| Formula | Space group | Case | Method | Calculated band gap [eV] | expt. |
|---|---|---|---|---|---|
| K2TaNbO6 | Cm | +1% uniaxial strain along [001] | DD-r²SCANH | 4.11 | unstrained KTa0.5Nb0.5O3 (alloy): band gap = 3.6 eV |
| ZrIrZn5 | P4/mmm | - | DFT (PBEsol) | 0.00 | - |
| Sc2O | I41/amd | - | OFR2 | 0.00 | - |
| Re2Ti2S3Te5 | P3m1 | - | OFR2 | 0.00 | - |